TiMoN2 in Amm2 by r2SCAN meta-GGA → atomic volume 9.8 Å^3/atom
AgPt in P4/mmm, 3 + 3 superlattice by MS-B86bl → atomic volume 15.9 Å^3/atom
CsVN2 in Fd-3m by optB88-vdW → atomic volume 18.4 Å^3/atom
Ga3Al2P2Sb3 in R3m by HISS → atomic volume 25.0 Å^3/atom